First-principles data

| formula | symmetry | case | functional | remark | result |
|---|---|---|---|---|---|
| Cr2Co3Ir3 | Fmmm | +2.25% axial strain in the [100] direction | DFT (PBEsol) | doubtful | maximum distance from Cr to its first-shell neighbors 2.581 Å; mean transverse strain ε_trans -0.506 % |
| Ta11Cr | Cmmm | - | r2SCAN meta-GGA | - | maximum distance from Cr to its first-shell neighbors 2.796 Å |
| Cr3Se4 | P-1 | -1.5% biaxial strain in the (001) plane | DFT (PBEsol) | - | maximum distance from Cr to its first-shell neighbors 2.580 Å; out-of-plane strain ε⊥ for the (001) orientation 1.304 % |
| CrMnAs2 | Pmn21 | (100)-plane biaxial strain: +0.5% | DFT (PBEsol) | - | maximum distance from Cr to its first-shell neighbors 2.887 Å; out-of-plane strain ε⊥ for the (100) orientation -0.532 % |
| WCrNi6 | Pmm2 | -2% axial strain in the [010] direction | DFT (PBEsol) | - | maximum distance from Cr to its first-shell neighbors 2.511 Å; mean transverse strain ε_trans 0.521 % |
| Cr3Au5 | Cmmm | - | DFT (PBEsol) | not the ground state | maximum distance from Cr to its first-shell neighbors 3.125 Å |
| orthorhombic Cr3C2 | - | - | r2SCAN meta-GGA | - | maximum distance from Cr to its first-shell neighbors 2.107 Å |